* GaAlNP (space group P3m1), uniaxially strained by -2% along [11$\bar{2}$0]: PBEsol a-axis lattice constant 3.508 angstrom, cell parameter along the c axis 5.829 angstrom, mass density 3.845 g cm⁻³, average nearest-neighbor distance ⟨d$_{NN}$⟩ 2.027 angstrom, shortest bond length from Ga to its first coordination sphere 2.075 angstrom, first-shell Ga bond distance (max.) 2.336 angstrom
* Ge$_{5}$Si$_{2}$C (space group P3m1): LDA a-axis lattice constant 3.755 angstrom, cell parameter along the c axis 12.36 angstrom, mass density 4.746 g cm⁻³, average nearest-neighbor distance ⟨d$_{NN}$⟩ 2.216 angstrom, shortest bond length from Ge to its first coordination sphere 2.242 angstrom, first-shell Ge bond distance (max.) 2.442 angstrom
* ordered Mg$_{0.5}$Zn$_{0.5}$O (space group P3m1), P3m1 configuration, 17% heteroatomic pairs: PBEsol a-axis lattice constant 3.263 angstrom, cell parameter along the c axis 15.44 angstrom, mass density 4.258 g cm⁻³, average nearest-neighbor distance ⟨d$_{NN}$⟩ 1.973 angstrom
* CsCaI$_{2}$Br (space group Pmmm), ε$_{biax}$ = +2% in the (001) plane: PBEsol a-axis lattice constant 4.560 angstrom, lattice constant b 5.658 angstrom, cell parameter along the c axis 8.146 angstrom, mass density 4.003 g cm⁻³, average nearest-neighbor distance ⟨d$_{NN}$⟩ 3.200 angstrom, shortest bond length from Br to its first coordination sphere 2.829 angstrom; vs experiment: CsCaI2Br (phase not stated): density = 3.9 g/cm³ (single crystal, Eu-doped)